First-principles data

CsPbDyI6 in P312 by r²SCAN+rVV10 -> average QTAIM charge of Cs 0.84 e, average QTAIM charge of Pb 1.03 e, average QTAIM charge of Dy 1.91 e, average QTAIM charge of I -0.63 e